Ru2ThZn2 in No. 139 by r²SCAN -> magnetic moment 0.00 μB/atom